Calculated properties

Calculations on interstitial H in a non-crystalline In-Ga-Sn mixed oxide (In:Ga:Sn = 1:1:1 by moles of metal) (avg. over sites) with HISS (remark: a learned potential made the glass; not checked against measurements) yield a position of the (+1/-1) defect level below the bottom of the conduction band (hydride centres only in the -1 state) of -0.85 eV.

With HSE, we obtain for V_OH defect (one H inside an O vacancy) in a-Ga-Sn-Zn-O with Ga:Sn:Zn = 1:2:4 (avg. over sites) (remark: a learned potential made the glass; not checked against measurements; the RPA puts such levels lower in energy; some of its traps are shallow in r2SCAN, and may ionise in a larger cell; at some sites another trap is over 1 eV lower) a trap depth Ec − Et (1+/1-) of -0.34 eV and a (+1/-1) charge transition level below the conduction band minimum, after any downhill hop in each charge state of -0.50 eV.